hybrid DFT (HSE06) gives Li2AlBSe4 in C2, #5 a unit-cell parameter a of 8.146 Å, a unit-cell parameter b of 9.847 Å, a lattice constant c of 5.760 Å, a ρ of 3.736 g cm⁻³, a mean nearest-neighbour distance of 2.232 Å and a mean separation ⟨d⟩ between boron and its 4 closest neighbors of 2.070 Å. DFT (r2SCAN) gives Ca2Rh4AlSi3 in P-4m2, #115 a unit-cell parameter a of 4.113 Å and a lattice constant c of 9.940 Å. DFT (r2SCAN) predicts that nickel-site lithium (LiNi) in NiWO4 in P2/c, #13 (substitution level 1/4) (remark: not the ground state) has a unit-cell parameter a of 4.566 Å, a unit-cell parameter b of 5.649 Å, a lattice constant c of 4.880 Å, a mean distance between the dopant and its 6 nearest neighbours of 2.103 Å and a relative change in mean atomic volume of -1.040 %. DFT (r2SCAN) predicts that Te substituting for Br in Cs2GeCl5Br in I4mm (1 in 4) has a unit-cell parameter a of 7.536 Å, a lattice constant c of 10.12 Å, a d_avg (doped site to nearest atom) of 2.635 Å and a relative change in mean atomic volume of 1.150 %. DFT (r2SCAN) gives arsenic-site phosphorus (PAs) in Pb2AsI in R3m, #160 (substitution level 1/7) a unit-cell parameter a of 4.363 Å, a lattice constant c of 24.54 Å, a mean distance between the dopant and its 6 nearest neighbours of 2.921 Å and a relative change in mean atomic volume of -0.638 %. DFT (r2SCAN) gives ruthenium-site osmium (Os_Ru) in V2Ru in I4/mmm, #139 (substitution level 1/9) a unit-cell parameter a of 2.962 Å, a lattice constant c of 9.033 Å, a mean distance between the dopant and its 8 nearest neighbours of 2.593 Å and a relative change in mean atomic volume of 0.138 %. r²SCAN+D3(BJ) gives TaNbW2S8 in P-6m2, #187 a unit-cell parameter a of 3.245 Å and a lattice constant c of 24.57 Å. Experimentally, U3Sb4 (I-43d) has a = 9.11 Å (Th3P4 type, x-ray diffraction). DFT-PBEsol gives U3Sb4 in I-43d a unit-cell parameter a of 8.951 Å. rVV10 gives WSnS4 in P1, #1 a unit-cell parameter a of 3.424 Å, a unit-cell parameter b of 6.173 Å, a lattice constant c of 6.558 Å, a ρ of 5.459 g cm⁻³, a mean nearest-neighbour distance of 2.463 Å and an avg. NN distance (S) of 2.433 Å. DFT (r2SCAN) gives zinc-site zirconium (ZrZn) in cubic ZnO2 (substitution level 1/16) a unit-cell parameter a of 4.903 Å, a mean distance between the dopant and its 6 nearest neighbours of 2.110 Å and a relative change in mean atomic volume of 1.903 %. DFT (r2SCAN) predicts that BaLaTi2O6 in P4/mmm, #123 has a unit-cell parameter a of 3.972 Å and a lattice constant c of 7.899 Å. DFT-PBEsol predicts that Ru2Co2NiAl5 in R-3m has a unit-cell parameter a of 4.092 Å, a lattice constant c of 25.08 Å, a ρ of 7.036 g cm⁻³, a mean nearest-neighbour distance of 2.471 Å and a shortest interatomic contact of 2.428 Å. DFT (r2SCAN) gives carbon-site germanium (GeC) (next to 1 Nb and 3 Ta) in Ta2NbSiC4 in P3m1, #156 (substitution level 1/16) a unit-cell parameter a of 3.292 Å, a lattice constant c of 11.46 Å, a mean distance between the dopant and its 4 nearest neighbours of 2.543 Å and a relative change in mean atomic volume of 1.994 %. hybrid DFT (HSE06) predicts that arsenic-site phosphorus (PAs) in BaGe2As2 in P42mc, #105 (6.25% P substitution) has a unit-cell parameter a of 7.835 Å, a lattice constant c of 8.695 Å, a mean distance between the dopant and its 2 nearest neighbours of 2.331 Å and a relative change in mean atomic volume of -0.514 %. DFT (r2SCAN) gives phosphorus-site sulfur (SP) in Zr5Pb3P in P63/mcm, #193 (substitution level 1/4) a unit-cell parameter a of 8.675 Å, a lattice constant c of 6.057 Å, a mean distance between the dopant and its 6 nearest neighbours of 2.629 Å and a relative change in mean atomic volume of -0.089 %. DFT (r2SCAN) predicts that ScNb2Si2 in P4/mbm, #127 has a unit-cell parameter a of 6.898 Å, a lattice constant c of 3.455 Å, a ρ of 5.798 g cm⁻³, a mean nearest-neighbour distance of 2.579 Å and a shortest interatomic contact of 2.430 Å. DFT (r2SCAN) gives Sn substituting for P in rock-salt InP in Fm-3m (1 in 27) a unit-cell parameter a of 5.520 Å, a mean distance between the dopant and its 6 nearest neighbours of 2.962 Å and a relative change in mean atomic volume of 1.329 %. DFT (r2SCAN) predicts that ScRu4Sn3 in I4/mmm, #139 has a unit-cell parameter a of 4.514 Å and a lattice constant c of 12.75 Å. DFT (r2SCAN) gives selenium-site arsenic (AsSe) (site 5 of 6) in Cd2Zn2Se3Te in Pm, #6 (substitution level 1/12) a unit-cell parameter a of 7.277 Å, a unit-cell parameter b of 4.231 Å, a lattice constant c of 14.04 Å, a mean distance between the dopant and its 4 nearest neighbours of 2.549 Å and a relative change in mean atomic volume of -0.383 %. DFT (r2SCAN) gives Hg substituting for Na (site 2 of 2) in Na2CaSnBr6 in R3 (1 in 6) a unit-cell parameter a of 7.449 Å, a lattice constant c of 20.15 Å, a mean distance between the dopant and its 6 nearest neighbours of 3.160 Å and a relative change in mean atomic volume of 1.494 %. DFT (r2SCAN) predicts that oxygen-site phosphorus (PO) (next to 3 Sn) in Mn2Sn3O8 in C2/m, #12 (substitution level 1/16) has a unit-cell parameter a of 10.17 Å, a unit-cell parameter b of 6.222 Å, a lattice constant c of 5.473 Å, a mean distance between the dopant and its 3 nearest neighbours of 2.466 Å and a relative change in mean atomic volume of 1.437 %. When PuTe (Fm-3m) is measured, a = 6.183 Å (NaCl type). DFT-PBEsol gives NaCl-type PuTe a unit-cell parameter a of 6.172 Å. DFT (r2SCAN) gives zinc-site cadmium (CdZn) in Sc4CoZnGa2 in R-3m, #166 (substitution level 1/4) a unit-cell parameter a of 4.682 Å, a lattice constant c of 22.90 Å, a mean distance between the dopant and its 14 nearest neighbours of 3.096 Å and a relative change in mean atomic volume of 1.096 %. DFT (r2SCAN) predicts that ThCo9Si2 in I41/amd, #141 has a unit-cell parameter a of 9.630 Å and a lattice constant c of 6.391 Å.